{"formula": "Sr2Pd3AuAs4", "sg": "P-4m2", "xc": "r2SCAN", "volume per atom [Å³ per atom]": 20}
{"formula": "Au3InPd2", "sg": "No. 70", "xc": "r2SCAN", "volume per atom [Å³ per atom]": 17}
{"formula": "Ca2AgZn3Sn4", "sg": "P-4m2", "xc": "r2SCAN", "volume per atom [Å³ per atom]": 24}
{"formula": "Mg3MnS4", "sg": "P2/c", "xc": "r2SCAN", "volume per atom [Å³ per atom]": 18}
{"formula": "Au2MgY", "sg": "No. 225", "xc": "r2SCAN", "volume per atom [Å³ per atom]": 21}
{"formula": "O6Ra2SnYb", "sg": "No. 225", "xc": "r2SCAN", "volume per atom [Å³ per atom]": 15}
{"formula": "Rb2Cr2SnSe6", "sg": "C2/m", "xc": "r2SCAN+rVV10", "volume per atom [Å³ per atom]": 27}
{"formula": "Co4FeZn2", "sg": "No. 65", "xc": "r2SCAN", "volume per atom [Å³ per atom]": 12}
{"formula": "Na2O7Os", "sg": "No. 4", "xc": "r2SCAN", "volume per atom [Å³ per atom]": 16}
{"formula": "Cl6GaNa2Ti", "sg": "No. 1", "xc": "r2SCAN+U+rVV10", "volume per atom [Å³ per atom]": 25}
{"formula": "Mo3NiS4", "sg": "No. 2", "xc": "r2SCAN", "volume per atom [Å³ per atom]": 17}
{"formula": "Al4PtSc5", "sg": "No. 123", "xc": "r2SCAN", "volume per atom [Å³ per atom]": 19}
{"formula": "Fe2NiIr", "sg": "I4/mmm", "xc": "r2SCAN", "volume per atom [Å³ per atom]": 12}
{"formula": "Ag3F6Rh", "sg": "No. 69", "xc": "r2SCAN", "volume per atom [Å³ per atom]": 15}
{"formula": "Cs2US3", "sg": "C2/m", "xc": "r2SCAN+rVV10", "volume per atom [Å³ per atom]": 32}
{"formula": "F8KZr2", "sg": "No. 12", "xc": "r2SCAN", "volume per atom [Å³ per atom]": 13}
{"formula": "S2SrY", "sg": "No. 123", "xc": "r2SCAN", "volume per atom [Å³ per atom]": 24}
{"formula": "Ag2Ca3Ni7", "sg": "No. 166", "xc": "r2SCAN", "volume per atom [Å³ per atom]": 15}
{"formula": "RhTa2Zr", "sg": "No. 99", "xc": "r2SCAN", "volume per atom [Å³ per atom]": 18}
{"formula": "GaMn3", "sg": "No. 99", "xc": "r2SCAN", "volume per atom [Å³ per atom]": 14}
{"formula": "AgF6Rb2Zn", "sg": "No. 139", "xc": "r2SCAN", "volume per atom [Å³ per atom]": 15}
{"formula": "As4La2Pd3Rh", "sg": "No. 115", "xc": "r2SCAN", "volume per atom [Å³ per atom]": 19}
{"formula": "Ac6Ge2MgS14", "sg": "No. 143", "xc": "r2SCAN+rVV10", "volume per atom [Å³ per atom]": 25}
{"formula": "ordered BaSe0.25S0.75", "sg": "No. 65", "xc": "r2SCAN+rVV10", "volume per atom [Å³ per atom]": 33}